DFT results

At the r2SCAN on HSE06 geometries level, a vacancy of O next to a vacancy of O in monoclinic ZrO2 [P21/c] (charge +1, spin 1/2, on the O site with 4 Zr at a mean 2.21 Å and the O site with 3 Zr at a mean 2.09 Å, about C1 symmetry, nucleus: Zr with 7 O at 2.06 to 2.27 Å, 3.41 Å from the atom with the most spin) (remark: hardly checked against measurements for such a metal; much of the isotropic part may be the PAW potential's error; the isotropic part is numerically unsure by about 3 MHz; the orbital term is left out, and may be large; the isotropic part lacks core polarization; in a test radical the isotropic part was over 25% off the all-electron value) shows an isotropic component of the ⁹¹Zr hyperfine tensor of -6.23 MHz.
At the PBEsol on HSE06 geometries level, Hf-site Ti in monoclinic HfZrO4 (hafnium zirconium oxide) [Pc, monoclinic] (polar orthorhombic phase, Hf and Zr in alternate (001) planes, charge -2, spin 1, about C1 symmetry, nucleus: Zr with 7 O at 2.05 to 2.34 Å, 3.38 Å from the atom with the most spin) (remark: hardly checked against measurements for such a metal; the isotropic part is numerically unsure by about 3 MHz; the isotropic part lacks core polarization) shows an isotropic component of the ⁹¹Zr hyperfine tensor of 4.78 MHz.